DFT results

[TASK] a Ga vacancy near the interface of SiO2 on GaN(1-100), 4.3 Å into the GaN from interface 2, at a site bonded to 4 N (remark: one site in one model; shallow levels aren't counted; the defect moves or rebonds away from this site): energetically favoured charge state with EF at the top of the GaN valence band = 3 e, q (EF at GaN CBM) = -3 e
[RPBE] AuAl2 (gold dialuminide) in Fm-3m, Cl interstitial, displacing one Au atom from its lattice site (remark: not checked against measurements): ΔEf relative to the most stable Cl site (Au-rich limit set by E_f = 0 for a native defect) = 1.01 eV, ΔEf relative to the most stable Cl site (Al-rich limit set by E_f = 0 for a native defect) = 1.23 eV, formation energy relative to the most stable Cl site, at the midpoint of the chemical potential range = 0.63 eV
[LAK on r2SCAN geometries] amorphous In-Ga-Zn oxide (In:Ga:Zn = 3:1:1), O atom (bonded to 2 In, 1 Ga and 1 Zn; 3.55 Å from the defect) at interstitial H (charge -1; as a hydroxyl; nearest metals In at 2.6 Å, Zn at 2.8 Å, In at 2.8 Å, In at 2.9 Å and In at 3.0 Å) (remark: such values missed their lab check; a learned potential made the glass; it may ionize in a larger cell; metals trap two of the electrons, and in HSE06 such forms are almost never as stable as charge +1; includes a lasting rearrangement of the glass): C_Q (e²qQ/h) of ¹⁷O = -2.18 MHz
[DFT (r2SCAN)] amorphous In-Zn oxide (In:Zn = 5:1), In atom (bonded to 6 O; 2.81 Å from the defect) at interstitial H (charge +1; as a hydroxyl; nearest metals In at 2.4 Å, In at 2.6 Å, Zn at 2.8 Å, In at 2.8 Å and In at 2.8 Å) (remark: such values missed their lab check, which had only other elements; a learned potential made the glass): QCC C_Q for In-115 = 167 MHz, quadrupole asymmetry parameter η = 0.51
[r2SCAN+rVV10 + harmonic transition-state theory on rescaled rev-vdW-DF2 geometries and vibrations] outward O diffusion at RuAl(110) (Al/Ru termination), surface coverage of 10.5 O atoms per nm², 8 per supercell, most weakly adsorbed atom going from its most favorable site no deeper than 2.15 Å to its most favorable surface site, the rest left on the surface (remark: not checked against measurements; the slab may have a lower magnetic state; the saddle leads to a state with another adatom moved): log₁₀ k (T = 200 °C, k in s⁻¹) = 6.7, log₁₀ k (T = 300 °C, k in s⁻¹) = 7.7, log₁₀ k (T = 400 °C, k in s⁻¹) = 8.5
[HSEsol] Cu2O in Pn-3m, Na on Cu's site next to Zn on Cu's site, in its lowest form at each charge (remark: its two charges lie on unlike sites or axes; not checked against measurements): (+1/0) level relative to the valence band maximum = 1.43 eV, pressure coefficient of the energy separation from the VBM up to the (+1/0) level = -23 meV/GPa, d(EC − ET)/dp, +1/0 level = 46 meV/GPa
[hybrid DFT (HSE06)] zinc-blende cadmium(II) telluride in F-43m, substitutional Cr on the Cd site (remark: this method missed its lab check): q_min (lowest stable charge state) = -1 e
[DFT-PBEsol] (110) rs-MgO/rs-ZnO SL, 2 and 2 cation planes in turn, stress-free, space group Pmmn, pseudocubic axes a ≤ b, single domain at 0 K and fixed strain (remark: not checked against measurements; r2SCAN+rVV10 misses the rise in permittivity seen in real (Be,Mg)O films): cross-plane relative permittivity εr between applied fields of ±1 MV/cm = 14.9, polarization change ΔP⊥ under 1 MV/cm applied normal to the layers = 1.23 μC/cm2, out-of-plane ESD at 1 MV/cm = 0.62 J/cm³
[r2SCAN on r2SCAN+rVV10 geometries] non-crystalline HfSiO4, reaction Hf-O + CH3OH → Hf-OCH3 + H-O of one molecule with one Hf-O bond, r(Hf–O) = 1.98 Å, θ(Hf–O–Si) = 142°, one bond selected for low ETS, attacked Hf CN = 6 (O), leaving O CN = 1 (Si) + 1 (Hf) (remark: not checked against measurements; a learned potential made the glass; other bonds change too; the search is unsure in glasses with a metal): E(pre-reaction complex) − E(empty glass) − E(free molecule) = -0.51 eV
[DFT-PBEsol] wurtzite beryllium monoxide in P6_3mc, N_i migration, path: the lowest for long-range travel, charge -3 (remark: not checked against measurements): activation barrier for hopping = 2.77 eV, ΔVm (> 0 if the migration barrier rises under compression) = 3.5 Å^3, biaxial strain sensitivity of the activation energy for migration, (001) plane, tension positive = -17 meV/%, minimum strain derivative of the migration barrier over orientations, uniaxial stress along [100] (tensile strain positive) = -36 meV/%, largest (most positive) strain coefficient of the migration energy among orientations, under uniaxial tension along [100] = 48 meV/%
[HSE06 + one-dimensional multiphonon theory] bixbyite indium sesquioxide, substitutional Te on the O site, N↑ − N↓ equivalent to 1 μB at q = +3 and 0 μB at q = +2, higher-lying local minimum at q = +2 (remark: it has rearranged away from the named sites; one charge is never the lowest (negative U); from an extrapolated curve; such values missed their lab check badly, and real capture can be far faster): direct nonradiative multiphonon electron capture cross section at T = 300 K, initial charge state +3 = 2.9e-14 cm², direct nonradiative multiphonon electron capture cross section at T = 150 K, initial charge state +3 = 7e-14 cm², direct nonradiative multiphonon electron capture cross section at T = 450 K, initial charge state +3 = 1.7e-14 cm², nonradiative electron capture coefficient at 300 K, direct multiphonon emission, for a center initially in charge state +3 = 7.4e-07 cm³/s, Eσ for electron capture near 300 K, initial charge state q = +3 = -0.03 eV
[r2SCAN+rVV10] wurtzite GaN with 12.5% Mg and 12.5% Sn on the cation sublattice, 0 GPa, Ga36Mg6Sn6N48 quasirandom supercell, single configuration: Q_Bader(Ga), mean = 1.66 e, Q_Bader(Sn), mean = 2.03 e, Q_Bader(Mg), mean = 1.70 e, Q_Bader(N), mean = -1.71 e